- SnWTa2S8 [P3m1, No. 156], cell parameters taken from Ta2WSnSe8: r2SCAN+rVV10 mean density of states in a window of roughly ±0.4 eV centred on EF 0.360 states/eV per atom
- CoNa2O2 [R-3m, No. 166]: hybrid DFT (HSE06) theoretical bandgap energy 0.00 eV
- MnAlSn [Pnma], +1.6% biaxial strain in the (001) plane, other dimensions held: DFT (r2SCAN) strain energy per atom 7.117 meV per atom, average of the two in-plane principal stresses (tension taken as positive) 4.465 GPa
- AlLaTe2 [Pm, No. 6], -1.2% [001] uniaxial strain: SCAN0 theoretical bandgap energy 1.45 eV